formula  space group  system  functional  result
AuAgIr2Lu4C2  I4/mmm, #139  shear strain of +3.38% between the [100] and [001] directions  vdW-DF-C09  density of states N(E) averaged over approximately EF ± 0.2 eV 0.276 states/eV per atom
Hf2WAl3  R-3m  -1.5% uniaxial strain along [0001]  DFT (r2SCAN)  density of states N(E) averaged over approximately EF ± 0.2 eV 0.566 states/eV per atom; strain energy 2.936 meV/atom; uniaxial normal stress (compression negative) -3.723 GPa
V3S2  I4/mmm, #139  -  BEEF-vdW  density of states N(E) averaged over approximately EF ± 0.2 eV 0.688 states/eV per atom
AgRhWV  Pmmm, #47  -  HSE12  density of states N(E) averaged over approximately EF ± 0.2 eV 0.408 states/eV per atom; average Fermi velocity 6.050 10⁵ m/s; Hill-averaged shear modulus GH 107.2 GPa; Young's modulus (Voigt–Reuss–Hill average) 280.8 GPa; Poisson's ratio νH in the Hill approximation 0.310; vL (polycrystal) 5.525 km s⁻¹